{"formula": "MeSO3H adsorbed on Ru(0001), with a quarter layer of O in hcp hollows (2×2)", "case": "coverage 0.99 per nm², intact", "xc": "r2SCAN+rVV10", "remark": "at best metastable, as a reacted form is lower in r2SCAN+rVV10", "shortest bond from adsorbate O to surface Ru [Å]": 2.17, "closest H···O hydrogen-bonding contact from adsorbate O-H to the acceptor O [Å]": 1.52, "largest change in S–O bond distance upon adsorption [Å]": -0.059, "largest change in O–H bond distance upon adsorption [Å]": 0.056}